Computed values

Within HISS, the F interstitial complexed with an Al-on-Ga substitution (F_i–Al_Ga) in monoclinic IGZO (space group P2/m) (ordered cations, spin moment of 2 μB in the +1 charge state and 1 μB in the 0 charge state) (remark: the same atoms are lower as another defect; such values missed their lab check) is found to have a vertical emission energy if radiative (electron capture at charge +1) of 1.68 eV and a vertical photoionization energy (hole release from charge +1) of 2.37 eV.
the H-transfer step from adsorbed CH2NCH to the Pt(111) surface, CH2NCH* → CHNCH* + H* was studied in harmonic transition-state theory on RPBE//rev-vdW-DF2, where its log10 of the forward rate constant in s⁻¹ (200 °C) equals 5.9, its log10 of the forward rate constant in s⁻¹ (300 °C) equals 7.2, its log10 of the forward rate constant in s⁻¹ (400 °C) equals 8.1 and its log10 of the backward rate constant in s⁻¹ (300 °C, per site at unit coverages) equals 7.3.